- Ru2Mo3N [P4132, #213]: r2SCAN ε′(633 nm) -4.1, absorptive part ε2 of the complex permittivity for 633 nm light 43
- CoMgSc3 [P21/m, #11]: r2SCAN cell volume per atom 21.6 Å³ per atom